Calculations on SnGe3O8 (P2) (-2% uniaxial strain along [001]) with PBEsol yield an energy relative to the unstrained cell of 3.981 meV/atom and a uniaxial stress, positive in tension of -6.150 GPa. With GFN1-xTB (tight binding), we obtain for C4 Ti2 V1 Zr1 (Pmmm) (-1.2% isotropic strain within the (001) plane) an energy relative to the unstrained cell of 4.113 meV/atom and a mean in-plane stress, positive in tension of -5.886 GPa. With PET-OMat-S (machine-learned potential), we obtain for Cu6 Ni1 Pt1 (P4/mmm) (+3% isotropic strain within the (001) plane) an energy relative to the unstrained cell of 6.696 meV/atom and a mean in-plane stress, positive in tension of 2.617 GPa. Calculations on ordered InP0.25As0.75 (Pmm2) (-2.4% isotropic strain within the (001) plane) with PBEsol yield an energy relative to the unstrained cell of 8.037 meV/atom and a mean in-plane stress, positive in tension of -1.994 GPa. Calculations on C2 Pb1 Si1 (P3m1) (-1.5% isotropic strain within the (10-10) plane) with PBE yield an energy relative to the unstrained cell of 6.778 meV/atom and a mean in-plane stress, positive in tension of -5.178 GPa. Calculations on Ag1 As1 Cl1 In1 (P3m1) (-2% isotropic strain within the (0001) plane) with BLYP yield an energy relative to the unstrained cell of 5.450 meV/atom and a mean in-plane stress, positive in tension of -1.347 GPa. Calculations on inverse perovskite Ti3InN ([110] axis strained uniaxially by +1.5%) with PBEsol yield an energy relative to the unstrained cell of 0.317 meV/atom and a uniaxial stress, positive in tension of 0.993 GPa. Calculations on α-WB (I41/amd) (-3% uniaxial strain along [110]) with r2SCAN yield an energy relative to the unstrained cell of 18.65 meV/atom and a uniaxial stress, positive in tension of -19.23 GPa. With PET-OMAD-S (machine-learned potential), we obtain for WSnO4 (Pnna) (+1% biaxial strain in the (100) plane) an energy relative to the unstrained cell of 1.362 meV/atom and a mean in-plane stress, positive in tension of 1.620 GPa. Calculations on C2 Si1 Ti1 (P3m1) (+3% isotropic strain within the (0001) plane) with MACE-MPA-0+D3(BJ) (machine-learned potential) yield an energy relative to the unstrained cell of 23.84 meV/atom and a mean in-plane stress, positive in tension of 10.28 GPa. With TPSS, we obtain for Al1 As1 B2 P2 (P3m1) ([0001] axis strained uniaxially by -1.2%) an energy relative to the unstrained cell of 1.965 meV/atom and a uniaxial stress, positive in tension of -3.396 GPa. With CHGNet 0.3.0 (machine-learned potential), we obtain for rutile hafnium(IV) oxide ([110] axis strained uniaxially by +3%) an energy relative to the unstrained cell of 11.46 meV/atom and a uniaxial stress, positive in tension of 9.386 GPa. With PBEsol, we obtain for delafossite CuYO2 (R-3m) (+4.5% shear strain between [0001] and [1-100]) an energy relative to the unstrained cell of 1.283 meV/atom and a shear stress of 0.597 GPa. With r²SCAN+D3(BJ), we obtain for Mo1 S6 W2 (P3m1) (-3% isotropic strain within the (0001) plane) an energy relative to the unstrained cell of 32.55 meV/atom and a mean in-plane stress, positive in tension of -10.14 GPa. With PET-OMat-S (machine-learned potential), we obtain for As1 Ba1 Ca1 Lu1 O6 (P4_2/mmc) (+2% (001) biaxial strain, out-of-plane dimension fixed) an energy relative to the unstrained cell of 11.00 meV/atom and a mean in-plane stress, positive in tension of 6.374 GPa. With PET-OMAD-S (machine-learned potential), we obtain for Pb3 Y5 (P6_3/mcm) (+1% isotropic strain within the (10-10) plane) an energy relative to the unstrained cell of 1.945 meV/atom and a mean in-plane stress, positive in tension of 1.081 GPa. Calculations on pyrochlore indium digermanate (+0.5% isotropic strain within the (110) plane) with r2SCAN yield an energy relative to the unstrained cell of 0.572 meV/atom and a mean in-plane stress, positive in tension of 1.756 GPa. With PET-MAD-S 1.6 (machine-learned potential), we obtain for ordered Zr0.5Ti0.5N (R-3m) (-0.8% isotropic strain within the (0001) plane) an energy relative to the unstrained cell of 1.621 meV/atom and a mean in-plane stress, positive in tension of -3.067 GPa. With PET-MAD-S 1.6 (machine-learned potential), we obtain for Ba1 Bi1 Cd1 F1 (P4/nmm) ([001] axis strained uniaxially by -1%) an energy relative to the unstrained cell of 0.156 meV/atom and a uniaxial stress, positive in tension of -0.174 GPa. Calculations on ordered W0.75Mo0.25 (P2/m) ([100] axis strained uniaxially by +1.5%) with PBEsol (remark: doubtful) yield an energy relative to the unstrained cell of 3.726 meV/atom. With PET-OMat-S+D3(BJ) (machine-learned potential), we obtain for MgO (Fm-3m) (+4.5% biaxial strain in the (111) plane) an energy relative to the unstrained cell of 42.29 meV/atom and a mean in-plane stress, positive in tension of 15.05 GPa. With PET-OMat-S (machine-learned potential), we obtain for Ca1 O6 Ru2 Sr1 (I-42m) ([110] axis strained uniaxially by +3%) an energy relative to the unstrained cell of 6.084 meV/atom and a uniaxial stress, positive in tension of 5.161 GPa. With rev-vdW-DF2, we obtain for Ge2 S1 Se3 Sn2 (Pm) ([100] axis strained uniaxially by -2.4%) an energy relative to the unstrained cell of 1.153 meV/atom and a uniaxial stress, positive in tension of -0.599 GPa. Calculations on AlB2-type hafnium diboride (+1.6% isotropic strain within the (0001) plane) with MACE-MPA-0 (machine-learned potential) yield an energy relative to the unstrained cell of 8.610 meV/atom and a mean in-plane stress, positive in tension of 8.591 GPa. Calculations on α-gallium(III) phosphate (shear strain of +4.5% between the [1-100] and [0001] directions) with r²SCANh (remark: doubtful: it includes the strain energy of another functional's geometry) yield an energy relative to the unstrained cell of 3.404 meV/atom. Calculations on Pb4 Pt1 (P4/nbm) (-0.75% isotropic strain within the (100) plane) with EAM (force field) yield an energy relative to the unstrained cell of 0.281 meV/atom and a mean in-plane stress, positive in tension of -0.204 GPa. Calculations on Bi1 Ge2 Sb1 Te5 (Cm) (-2.25% (001) biaxial strain, out-of-plane dimension fixed) with PET-MAD-S 1.6 (machine-learned potential) yield an energy relative to the unstrained cell of 10.13 meV/atom and a mean in-plane stress, positive in tension of -2.069 GPa. Calculations on strontium tin oxide (SrSnO3) (P4/mbm) (-2.25% isotropic strain within the (001) plane) with MACE-MPA-0+D3(BJ) (machine-learned potential) yield an energy relative to the unstrained cell of 12.13 meV/atom and a mean in-plane stress, positive in tension of -6.726 GPa. With r2SCAN, we obtain for ordered W0.75Mo0.25O3 (P4/mmm) (shear strain of +1.12% between the [100] and [001] directions) an energy relative to the unstrained cell of 0.386 meV/atom and a shear stress of 0.808 GPa. With rigid-ion Morse (force field), we obtain for ordered Sn0.5Ge0.5O2 (Cmmm) (shear strain of +1.8% between the [001] and [010] directions) an energy relative to the unstrained cell of 0.959 meV/atom and a shear stress of 1.608 GPa. Calculations on RbCa4AsO3 (P-6m2) (+1.6% uniaxial strain along [0001]) with r2SCAN yield an energy relative to the unstrained cell of 0.867 meV/atom and a uniaxial stress, positive in tension of 0.732 GPa. With GFN1-xTB (tight binding), we obtain for ordered Ge0.2Si0.8 (Cm) (+1% isotropic strain within the (100) plane) an energy relative to the unstrained cell of 2.174 meV/atom and a mean in-plane stress, positive in tension of 1.536 GPa.